When the reaction Mo(N(CH3)2)4* → Mo(N(CH3)2)3* + N(CH3)2* on Si-terminated tetragonal MoSi2(112) is calculated with harmonic transition-state theory on RPBE//rev-vdW-DF2 (remark: the path may rise further; the barrier may be too low, as DFT didn't follow the whole path; only an estimate, as no saddle converged; the reactant is unbound in this method, so this means little), the log10(k_f/s⁻¹) at 200 °C is 5.0, the log10(k_f/s⁻¹) at 300 °C is 6.2 and the log10(k_f/s⁻¹) at 400 °C is 7.1. When the reaction HfCp(NMe2)3 → C11H22HfN3* + H* (by C-H scission; HfCp(NMe2)3 = (cyclopentadienyl)tris(dimethylamido)hafnium) at a full inhibitor layer of hexafluoroacetylacetone (enol) (bound by Hhfac → C5HO2F6* + ½ H2; 2.7 per nm²), less one molecule per cell, on pristine Cu(111) (supercell area 1.48 nm², p_gas = 10 Pa) is calculated with transition-state theory on r2SCAN+rVV10 (remark: not checked against measurements; an unconfirmed saddle; the inhibitors move aside, over an unknown barrier; with estimated vibrations), the k_B T² d ln k/dT for the reaction from the adsorbed state at 250 °C is 0.43 eV, the log10(ν / s⁻¹) of the reaction out of the adsorbed state at 250 °C is 12.7, the log10 of the rate constant from the adsorbed state in s⁻¹ at 250 °C is 8.6 and the log10 of the probability of reaction per gas-surface collision at 250 °C is -0.1. We ran r2SCAN+rVV10 on antimony-doped tetragonal ZrO2 (space group P42/nmc) with Sb on 6.25% of its cation sites and compensating vacancies on 1.56% of its O sites (0 GPa, Zr30Sb2O63 quasirandom supercell, single configuration) and found that its effective coordination number of Sb is 4.1, its mean Sb bond length is 2.098 angstrom, its effective coordination number of Zr is 6.5, its mean Zr bond length is 2.147 angstrom, its effective coordination number of O is 3.3 and its mean O bond length is 2.147 angstrom. When interstitial H near the strained-Si0.5Ge0.5/Si(001) interface (pseudomorphic) (0.0 Å into the Si from interface 1, bonded to 1 Ge + 1 Si at charge +1, bonded to 1 Si at charge -1) is calculated with HSE06 (remark: one site in one model; this method missed its lab check; includes rebonding), the mass-weighted displacement ΔQ between charge states +1 and -1 is 6.8 amu^½ Å. We ran PBE0-D3(BJ)//ωB97X-D3(BJ) on the gas-phase dissociative electron attachment e⁻ + MgMeCl → MgCl⁻ + CH3 (remark: not checked against measurements) and found that its thermodynamic threshold energy at 0 K is 1.07 eV. When an N atom (bonded to 2 C and Si) of intact adsorbed SiH(NMe2)3 on clean AlN(10-10) (surface coverage 1.08 nm⁻²) is calculated with r2SCAN on r2SCAN+rVV10 geometries (remark: at best metastable, as a reacted form is lower), the Q_Bader of N (ground state) is -1.57 e, the atoms-in-molecules (AIM) charge on N with the core vacancy present and its charge counted is -1.34 e and the Bader electron gain ΔN of the adsorbate in response to core ionization (overestimates the transferred charge) is 0.15. We ran r2SCAN+rVV10 on Hf0.5Zr0.5O2 in the tetragonal P42/nmc phase with 6.25% gallium and 6.25% tantalum substitution on the cation sublattice (0 GPa, Hf14Zr14Ga2Ta2O64 quasirandom supercell, single configuration) (remark: not checked against measurements) and found that its pseudocubic short-axis length is 5.047 angstrom, its intermediate-length cell edge in the pseudocubic setting is 5.055 angstrom and its largest of the three pseudocubic cell lengths is 5.219 angstrom. When the splitting of CCHCHCHC* into CHCHC* and CHC* on the NiSi2(111) surface with silicon as the outermost layer is calculated with harmonic transition-state theory on r2SCAN+rVV10//rev-vdW-DF2 (remark: the same calculation in rev-vdW-DF2 missed its lab check on barriers; the surface itself rearranges), the log10(k_f/s⁻¹) at 200 °C is 0.9, the log10(k_f/s⁻¹) at 300 °C is 2.9 and the log10(k_f/s⁻¹) at 400 °C is 4.4. When an O vacancy near the o-Hf0.5Zr0.5O2(100)/a-SiO2 interface (1.8 Å into the orthorhombic Hf0.5Zr0.5O2 layer from interface 2, coordinated by 1 Hf plus 2 Zr) is calculated with r2SCAN (remark: one site in one model; not converged with the cell's size; the same calculation in HSE06 missed its lab check), the effective correlation energy U for defect charge q = +1 is 0.24 eV. We ran LDA on scandium-doped tetragonal HfO2 (space group P42/nmc) with Sc on 12.5% of its cation sites and compensating vacancies on 3.12% of its O sites (coherent with the (111) plane of the polar phase at +2% biaxial strain, in its own most stable orientation, one SQS supercell (Hf28Sc4O62)) (remark: not checked against measurements; the tetragonal cell is distorted, and is tetragonal only on average) and found that its mean optical dielectric constant is 5.07. We ran DD-PBE0 on HSE06 geometries on a vanadium dopant on a Zn site in ZnO (charge +2, spin 1/2, about Cs symmetry, nucleus: Zn with 4 O at 1.93 to 2.11 Å, 3.27 Å from the atom with the most spin, mean of 2 alike) and found that its C_Q(⁶⁷Zn) is 26.0 MHz and its ∫(ρ↑ − ρ↓) dV over the atom's Voronoi cell is 0.002 electrons. When a parallel bilayer of PtS2 on HfS2 midway between AbC AbC and AbC BcA stacking (site order bottom to top, uppercase = anion, coherently strained layers) is calculated with LDA (remark: not checked against measurements), the ΔE relative to AbC AbC stacking is 42.99 meV per unit cell, the interlayer spacing d (between the facing atomic planes) is 2.915 angstrom and the Δφ (electrostatic potential in vacuum, above minus below) is -19.6 mV. When the elementary step Co(CH2CHCH2)(CO)* → Co(CO)* + CH2CHCH2* on CoSi2(110) with mixed Co/Si termination is calculated with harmonic transition-state theory on r2SCAN+rVV10//rev-vdW-DF2 (remark: the same calculation in rev-vdW-DF2 missed its lab check on barriers; a much lower path may exist), the log10(k_f/s⁻¹) at 200 °C is -0.8, the log10(k_f/s⁻¹) at 300 °C is 1.5, the log10(k_f/s⁻¹) at 400 °C is 3.1 and the log10(k_rev/s⁻¹) at 300 °C, per site at unit coverages is -11.3. We ran ωB97M-V without VV10//ωB97X-D3(BJ) on gaseous GeCl3(NH2) (name: aminotrichlorogermane) and found that its molecular dipole moment is 2.26 D. We ran r2SCAN+rVV10 on a bilayer of α-In2Se3-type Ga2S3 (fourfold side down) in AbBcA BcCaB stacking (atomic planes listed from the bottom, A/B/C for anions and a/b/c for cations) (remark: not checked against measurements) and found that its Δφ (electrostatic potential in vacuum, above minus below) is -3141.0 mV and its 2D electron density lost by the bottom layer to the top layer is -1.29 ×10¹² cm⁻². When Cl-atom loss on electron ionization of gaseous IrCl(CO)2 (products: Ir(CO)2⁺ + Cl + 2 e⁻) is calculated with PBE0-D3(BJ)//ωB97X-D3(BJ) (remark: not checked against measurements; a ground state's spin is unsure), the thermodynamic threshold energy at 0 K is 12.45 eV.